DFT results

DD-RSH-CAM gives Se vacancy in MgCdSe2 (space group R3m) (site 3a at 0 0 0.88) a transition level above valence band (+2/0) of 1.71 eV and a transition level below conduction band (+2/0) of 1.31 eV.
HSE06 predicts that Si on the Al site paired with N on the O site in rhombohedral LaAlO3 (space group R-3c) (remark: N_O–Si_Al(+5) may not be converged) has a net spin moment (charge +5) of 1 μB.
r2SCAN with HSE06 band edges predicts that F on the O site in lithiowodginite (LiTa3O8) (site 8f at 0.15 0.05 0.06, in the growth that favours it most) (remark: further charges may be stable) has a formation energy with Fermi level in mid gap of -1.33 eV.
r2SCAN+rVV10 gives Mn in dilute solid solution in NaCl-type PrAs (remark: it replaces Pr; 4f moments left out) a heat of solution at saturation of 1.69 eV, a change of volume of -11.7 Å³ per solute atom and a solute moment of 4.5 μB.